Simulation summary

PbSnO3 [C2/m], (100) surface, 6.3 Å film
functional: r2SCAN
freestanding-film absorptance A(589 nm): 0.000 %
freestanding-film absorptance A(193 nm): 9.830 %

rubidium gold copper telluride Rb$_2$AuCuTe$_2$, slab cut parallel to the (100) plane, ~8 Å thick, indexed on the ordered crystal's axes, outermost Rb replaced by Cs
functional: HSE06
remark: doubtful
freestanding-film absorptance A(589 nm): 1.322 %

AlB$_3$N$_2$P$_2$ [Cm, monoclinic], nanosheet, 1L
functional: evGW0@r2SCAN
freestanding-film absorptance A(589 nm): 0.000 %
freestanding-film absorptance A(193 nm): 9.083 %

lithium calcium antimonide LiCaSb [Pnma, orthorhombic], (0 0 1) surface plane, film 8.2 angstroms in thickness
functional: PBEsol
freestanding-film absorptance A(589 nm): 7.700 %
freestanding-film absorptance A(193 nm): 8.610 %

zinc hafnium oxide Zn$_2$HfO$_4$ [Pbam, orthorhombic], (0 1 0) surface plane, film 9.6 angstroms in thickness
functional: r2SCAN
freestanding-film absorptance A(589 nm): 0.000 %
freestanding-film absorptance A(193 nm): 17.31 %

gallium(III) nitride (GaN), slab cut parallel to the (110) plane, about 8 Å thick, with scandium in place of the outermost gallium
functional: HSE06
freestanding-film absorptance A(589 nm): 0.395 %
freestanding-film absorptance A(193 nm): 17.28 %

HgS [Pmn21], (100) surface, 15.3 Å film
functional: HSE06
freestanding-film absorptance A(589 nm): 2.193 %
freestanding-film absorptance A(193 nm): 23.92 %

WReS$_2$Se$_2$ [Cm, monoclinic], nanosheet, 1L
functional: r2SCAN+D3(BJ)
freestanding-film absorptance A(589 nm): 4.606 %
freestanding-film absorptance A(193 nm): 15.01 %

CsH$_2$I(0 1 0) [Pmmn, orthorhombic], film 11.1 angstroms in thickness
functional: PBEsol
freestanding-film absorptance A(589 nm): 0.000 %
freestanding-film absorptance A(193 nm): 13.13 %